Computed values

Compound  Space group  Method  Result
NaPaNpSe4  Imma  r2SCAN+rVV10  E_above_hull 79 meV per atom; cohesive energy E_c 5.02 eV per atom; volumetric mass density 6.02 g/cm³; DFT+SOC formation energy -1.606 eV per atom
intermetallic Nb3V8In  P3m1  r2SCAN  colour parameter L* 81; a* 1; b* 0.00; chroma in the CIE L*a*b* colour space 1